When a cubic Ca3SbP(210) slab (#221) is calculated with r2SCAN+rVV10 (remark: perhaps lowered by a distortion), the surface energy is 0.62 J/m2.
When a C36 Zn2Hf(11-20) slab (#194) is calculated with r²SCAN, the surface energy is 1.79 J/m2.
When a monoclinic SiI2Br(111) slab (#12) is calculated with r2SCAN+rVV10, the surface energy is 0.11 J/m2.
We ran r2SCAN+rVV10 on the (010) surface of LiBi2Cl7 (P-1) and found that its surface energy is 0.15 J/m2.